Calculations on the product complex for the gas-phase ligand-exchange reaction MoO2F2 + TiCl4 → MoO2ClF + TiCl3F (singlet spin state) with ωB97X-D3(BJ) yield a r(Mo–F) of the scissile bond of 2.03 Å, a Mayer bond order of the Mo–F bond broken in the reaction of 0.45, a r(Ti–Cl) of the scissile bond of 4.53 Å, a Mayer bond order of the Ti–Cl bond broken in the reaction of 0.00, a r_Mo–Cl (bond formed during the reaction) of 2.25 Å and a bond order (Mayer) of the Mo–Cl bond formed on going from reactants to products of 1.10.
Calculations on the product complex for the gas-phase ligand-exchange reaction MoF5 + TiCl4 → MoClF4 + TiCl3F (multiplicity = 2) with ωB97X-D3(BJ) yield a r(Mo–F) of the scissile bond of 2.02 Å, a Mayer bond order of the Mo–F bond broken in the reaction of 0.42, a r(Ti–Cl) of the scissile bond of 2.41 Å, a Mayer bond order of the Ti–Cl bond broken in the reaction of 0.62, a r_Mo–Cl (bond formed during the reaction) of 2.48 Å and a bond order (Mayer) of the Mo–Cl bond formed on going from reactants to products of 0.62.